Calculated properties

When an atomically thin sheet of ordered W0.5Mo0.5S1.5Se0.5 [Cm] (1 layer thick) is calculated with rev-vdW-DF2 (remark: doubtful: it includes the strain energy of another functional's geometry), the E_form is -0.84 eV per atom.
We ran MACE-MPA-0 (machine-learned potential) on the zinc blende AlP(110) surface [F-43m] (7.7 Å thick) and found that its surface energy per unit area is 0.83 J m-2.
We ran PET-OMAD-S+D3(BJ) (machine-learned potential) on an atomically thin sheet of TiSnF8 [Cmmm] (1 layer thick) and found that its cleaving energy is 0.31 J m-2.
When Y replacing Ba in BaPt2S3 [P41212] (substitution level 1/4) is calculated with PBE, the substitution energy is 1.59 eV.